First-principles data

At the DFT (r2SCAN) level, the (110) face of Bi2TiO5 (#36) (terminated by Bi over O) shows a surface energy of 0.73 J m⁻². At the DFT (r2SCAN) level, the (010) surface of Ca2InRhO6 (P21/c) (ending in O over O and Ca) shows a surface energy of 1.31 J m⁻². According to DFT (r2SCAN), the (11-20) face of Pr3WO6(BO3) (#173) (terminated by Pr over Pr and 2 O) has a surface energy of 1.10 J m⁻². According to DFT (r2SCAN), the (100) face of Nb9O21(PO4) (#82) (terminated by a half-occupied layer of O over NbO2) has a surface energy of 0.98 J m⁻². At the DFT (r2SCAN) level, the (20-1) face of Fe3Se4 (triiron tetraselenide) (#12) (terminated by Se over Se and Fe) shows a surface energy of 0.05 J m⁻². According to DFT (r2SCAN), the (0001) face of Y6TeO12 (#148) (terminated by 3 O over 3 O and 3 Y) has a surface energy of 0.96 J m⁻². According to r²SCAN+rVV10, the (110) face of In2ZrF6 (#12) (terminated by In over F) has a surface energy of 0.25 J m⁻². At the DFT (r2SCAN) level, the (010) face of YSc4O (#63) (terminated by Y over Sc) shows a surface energy of 1.39 J m⁻². At the DFT (r2SCAN) level, the (0001) face of TiCrAs2 (#164) (terminated by a half-occupied layer of Cr over As) shows a surface energy of 1.80 J m⁻². According to DFT (r2SCAN), the (111) face of Ru2NbIn (#225) (terminated by a half-occupied layer of In over Ru) has a surface energy of 2.80 J m⁻². At the DFT (r2SCAN) level, the (110) face of NdRh3C (#221) (terminated by a half-occupied layer of Rh over NdRhC) shows a surface energy of 1.77 J m⁻². According to DFT (r2SCAN), the (001) surface of ZrS (P4/nmm) (ending in S over Zr) has a surface energy of 0.35 J m⁻².